formula & space group & case & method & remark & result \\
\hline
AsTe & Fm$\bar{3}$m, #225 & - & PBEsol + spin-orbit coupling & - & electrical resistivity at 300 K 11.0 uOhm cm \\
Rh$_{2}$Se$_{3}$O$_{9}$ & P6$_{3}$/m, #176 & - & HSE06 & - & high-frequency dielectric constant 4.51; refraction index 2.12; optical anisotropy Δn 0.288; normal-incidence reflectivity from ε$_{∞}$ 0.130; electronic contribution to the polarizability 25.7 Å³ per formula unit \\
SnSb$_{4}$Te$_{7}$ & P$\bar{3}$m1, #164 & - & r²SCAN+rVV10 & - & average on-site force constant of Sn 50 N/m; average on-site force constant of Sb 62 N/m; average on-site force constant of Te 64 N/m \\
Pd$_{4}$TiZrHfAs$_{4}$ & Pm, #6 & - & r²SCAN + spin-orbit coupling & The undoped crystal's own electrons and holes change the coefficient by 10 μV/K or more up to 10²⁰ per cm³ at 300 K, up to 10²¹ at 600 K and up to 10²¹ at 900 K, and the second set's often at heavier doping and lower temperature too. Those values hang on the overlap, and on giving electrons and holes the same relaxation time. r2SCAN can close a real gap. HSE06 gives these bands no gap & Seebeck coefficient α without doping (third most conductive axis, T = 300 K) -18 μV K⁻¹; Seebeck coefficient α without doping (third most conductive axis, T = 600 K) -25 μV K⁻¹; Seebeck coefficient α without doping (third most conductive axis, T = 900 K) -27 μV K⁻¹ \\
alpha-SnO & P4/nmm & holes & r²SCAN + spin-orbit coupling & The undoped crystal's own electrons and holes change the coefficient by 10 μV/K or more up to 10²⁰ per cm³ at 300 K, up to 10²⁰ at 600 K and up to 10²⁰ at 900 K, and the second set's often at heavier doping and lower temperature too. Those values, of which some even have their sign reversed, hang on the gap, and on giving electrons and holes the same relaxation time. r2SCAN usually makes a gap too narrow. HSE06 gives these bands a gap of 0.27 eV & 300 K Seebeck coefficient when doped to 1e+18 carriers per cubic centimeter -103 μV K⁻¹; 300 K Seebeck coefficient when doped to 1e+19 carriers per cubic centimeter -38 μV K⁻¹; 300 K Seebeck coefficient when doped to 1e+20 carriers per cubic centimeter 166 μV K⁻¹; 300 K Seebeck coefficient when doped to 1e+21 carriers per cubic centimeter 36 μV K⁻¹ \\
Ho$_{2}$Na$_{2}$B$_{2}$TeO$_{10}$ & P2$_{1}$/c, #14 & - & r2SCAN & - & F$_{vib}$ including zero-point energy at 50 K 82 meV per atom; F$_{vib}$ including zero-point energy at 100 K 80 meV per atom; F$_{vib}$ including zero-point energy at 200 K 72 meV per atom; F$_{vib}$ including zero-point energy at 298 K 56 meV per atom; F$_{vib}$ including zero-point energy at 600 K -25 meV per atom; F$_{vib}$ including zero-point energy at 1000 K -186 meV per atom \\
CaBi2Te4 & R-3m & electrons & HSE06 + spin-orbit coupling & - & maximum power factor divided by relaxation time at 300 K with a Seebeck coefficient magnitude of at least 100 μV/K 1.6 ×10¹⁰ W/(m K² s); maximum power factor divided by relaxation time at 600 K with a Seebeck coefficient magnitude of at least 100 μV/K 4.1 ×10¹⁰ W/(m K² s); maximum power factor divided by relaxation time at 900 K with a Seebeck coefficient magnitude of at least 100 μV/K 14 ×10¹⁰ W/(m K² s) \\
rhombohedral iron chlorine boracite & - & at 600 K & r²SCAN+U & - & frequency ω at which the normalized cumulative κ$_{L}$ reaches 50% 74 cm^-1; frequency ω at which the normalized cumulative κ$_{L}$ reaches 90% 304 cm^-1 \\
Y$_{2}$CS & R$\bar{3}$m, #166 & - & r2SCAN & - & rms vibrational amplitude of yttrium along a single axis at T = 0 K 0.036 Å; rms vibrational amplitude of carbon along a single axis at T = 0 K 0.061 Å; rms vibrational amplitude of sulfur along a single axis at T = 0 K 0.048 Å \\
holmium copper germanide HoCuGe & P6$_{3}$/mmc, #194 & hole transport & r²SCAN + spin-orbit coupling & The undoped crystal's own electrons and holes change the coefficient by 10 μV/K or more up to 10²¹ per cm³ at 300 K, up to 10²¹ at 600 K and up to 10²¹ at 900 K, and the second set's often at heavier doping and lower temperature too. Those values, of which some even have their sign reversed, hang on the overlap, and on giving electrons and holes the same relaxation time. r2SCAN can close a real gap. In the DFT code and without spin-orbit coupling, HSE06 gives these bands no gap & 600 K Seebeck coefficient when doped to 1e+18 carriers per cubic centimeter -25 μV K⁻¹; 600 K Seebeck coefficient when doped to 1e+19 carriers per cubic centimeter -25 μV K⁻¹; 600 K Seebeck coefficient when doped to 1e+20 carriers per cubic centimeter -25 μV K⁻¹; 600 K Seebeck coefficient when doped to 1e+21 carriers per cubic centimeter -16 μV K⁻¹ \\
SrZnPF & P4/nmm & at 300 K & r2SCAN & - & lattice thermal conductivity (k$_{L}$) 6.0 W m⁻¹ K⁻¹; lattice thermal conductivity κ$_{pure}$ of isotopically pure material 6.1 W m⁻¹ K⁻¹; phonon thermal conductivity κ$_{ph}$ in grains of size 100 nm 4.1 W m⁻¹ K⁻¹; lattice heat diffusivity 2.9 mm²/s; C$_{V}$/V 2.10 MJ/(m³ K); mode-heat-capacity-weighted average anharmonic linewidth as a percentage of frequency 2.1 \\
copper magnesium vanadium oxide CuMgVO$_{4}$ & Cmcm, #63 & - & r2SCAN & - & direction-averaged coefficient of linear thermal expansion (CLTE) at 300 K 12.9 ppm/K; mean CLTE, 300 K to 1000 K 14.5 ppm/K; mean linear CTE at 300 K (full QHA) 14.3 ppm/K; thermodynamic Gruneisen parameter (300 K) 1.69; thermal pressure slope α$_{V}$·K$_{T}$ at 300 K 4.8 MPa/K; volumetric expansion from zero-point vibrations relative to the static lattice 0.89 % of volume \\
strontium palladium fluoride Sr$_{2}$PdF$_{6}$ & Cmce, #64 & - & r²SCAN + spin-orbit coupling & The holes are so heavy that they may hop rather than move in bands, which the calculation assumes & undoped electrical conductivity over relaxation time at 900 K 1e-05 ×10¹⁸ per Ω m s \\
KH$_{2}$PO$_{3}$S & Cm, #8 & - & r2SCAN & - & k²_max (thickness-shear mode) 10.2 %; maximum e$_{31}$,f of a clamped film 0.30 C/m²; largest piezoelectric energy harvesting (PEH) figure of merit 1.5 GPa \\
Ag$_{2}$TeSe$_{2}$S & Cc, #9 & conduction electrons & r²SCAN + spin-orbit coupling & The undoped crystal's own electrons and holes change the coefficient by 10 μV/K or more up to 10¹⁹ per cm³ at 900 K, and the second set's often at heavier doping and lower temperature too. Those values hang on the gap, and on giving electrons and holes the same relaxation time. r2SCAN usually makes a gap too narrow. HSE06 gives these bands a gap of 1.24 eV & 600 K Seebeck coefficient when doped to 1e+18 carriers per cubic centimeter -601 μV K⁻¹; 600 K Seebeck coefficient when doped to 1e+19 carriers per cubic centimeter -414 μV K⁻¹; 600 K Seebeck coefficient when doped to 1e+20 carriers per cubic centimeter -233 μV K⁻¹; 600 K Seebeck coefficient when doped to 1e+21 carriers per cubic centimeter -90 μV K⁻¹ \\
tantalum manganese boride TaMn$_{2}$B$_{4}$ & Immm, #71 & - & PBEsol & - & ρ (I ∥ a) at 300 K 11 uOhm cm; ρ (I ∥ c) at 300 K 16 uOhm cm \\